reaction Ru(EtCp)(dmpd)* → Ru(CH3C(CH)CHC(CH2)CH3)(EtCp)* + H* on Ru(0001) precovered with 1.3 dmpd per nm², 1.59 nm² cell, dmpd: 2,4-dimethylpentadienyl | harmonic transition-state theory on rev-vdW-DF2 (remark: this method missed its lab check on clean surfaces' barriers; any barrier to entering the layer is left out; may be too fast, as any rise to the separated fragments isn't counted) | common logarithm of the reaction probability per surface collision from the gas phase at 300 °C, layer blocking not included -0.1
reaction Ni(tmeda)Cl2* → Ni(CH3N(CH2)CH2CH2N(CH3)CH3)Cl2* + H* on Al/Ni-terminated NiAl(110) precovered with 6.1 Cl per nm², 1.64 nm² cell, tmeda: tetramethylethylenediamine | harmonic transition-state theory on RPBE//rev-vdW-DF2 (remark: the search may have missed a lower arrangement of the layer; the barrier may be too low, as DFT didn't follow the whole path; any barrier to entering the layer is left out; may be too fast, as any rise to the separated fragments isn't counted; may be bound too weakly, as this method favours another spin) | common logarithm of the reaction probability per surface collision from the gas phase at 300 °C, layer blocking not included -16.5
the reaction MoO2Br2* → MoOBr2* + O* on Mo(110) precovered with 3.6 Br per nm², 1.12 nm² cell | harmonic transition-state theory on RPBE//rev-vdW-DF2 (remark: the layer rearranges into a higher form than its reference, and a lower one may exist; may be too fast, as any rise to the separated fragments isn't counted) | common logarithm of the reaction probability per surface collision from the gas phase at 300 °C, layer blocking not included 0.0
CH₄(ads) → CH₃(ads) + H(ads) on HfN(100) with mixed Hf/N termination | harmonic transition-state theory on r2SCAN+rVV10//rev-vdW-DF2 (remark: the same calculation in rev-vdW-DF2 missed its lab check on barriers) | reactive sticking coefficient at 300 °C (log10) -9.6
N₂H₄* → 2 NH₂* step on Rh(111) bearing an adlayer of 3.0 CH₂CHCH₂/nm², simulation cell of 1.01 nm² in the surface plane | harmonic transition-state theory on RPBE//rev-vdW-DF2 (remark: any barrier to entering the layer is left out) | common logarithm of the reaction probability per surface collision from the gas phase at 300 °C, layer blocking not included -9.0
reaction Al(CH3)3* → Al(CH3)2* + CH3* on Al-terminated θ-CuAl2(001) precovered with 1.6 hfac per nm², 1.83 nm² cell, hfac: hexafluoroacetylacetonate | harmonic transition-state theory on rev-vdW-DF2 (remark: this method missed its lab check on clean surfaces' barriers; the barrier may be far too high, as the path may not begin at the reactant's lowest pose; the surface itself rearranges; the layer rearranges into a higher form than its reference, and a lower one may exist; may be too fast, as any rise to the separated fragments isn't counted) | common logarithm of the reaction probability per surface collision from the gas phase at 300 °C, layer blocking not included -1.6
N₂H₄* → 2 NH₂* step on Ir(111) bearing an adlayer of 3.9 NH/nm², simulation cell of 1.03 nm² in the surface plane | harmonic transition-state theory on optB88-vdW//rev-vdW-DF2 (remark: the same calculation in rev-vdW-DF2 missed its lab check on clean surfaces' barriers; the layer has a lower arrangement that the search missed; the search may have missed a lower arrangement of the layer; any barrier to entering the layer is left out) | common logarithm of the reaction probability per surface collision from the gas phase at 300 °C, layer blocking not included 0.0
decomposition of SiH₄* to SiH₃* + H* over silicon-terminated tetragonal MoSi₂(112) with preadsorbed oxygen (7.3 atoms/nm²), simulation cell of 1.24 nm² in the surface plane | harmonic transition-state theory on RPBE//rev-vdW-DF2 (remark: the layer has a lower arrangement that the search missed; the surface itself rearranges; counts from the reactant's rearranged layer; may include a further rebuilding of the surface) | common logarithm of the reaction probability per surface collision from the gas phase at 300 °C, layer blocking not included -9.7
the reaction Si3H8* → SiH3SiHSiH3* + H* on Ru/Si-terminated CsCl-type RuSi(110) | harmonic transition-state theory on RPBE//rev-vdW-DF2 (remark: the surface itself rearranges; it probably has a faster way to split) | reactive sticking coefficient at 300 °C (log10) 0.0